At the r²SCAN+rVV10 level, NaBiS2 in C2/c shows an atomic volume of 23.3 Å³ per atom.